DFT results

## triclinic MoGa2BaS6 [#1]
r2SCAN results
density: 3.57 g/cm^3
energy relative to competing phases: 66 meV per atom
cohesive energy: 4.32 eV atom⁻¹

## Ti2Sn [P63/mmc], (10-12) surface
r2SCAN results
specific surface energy: 1.6 J m-2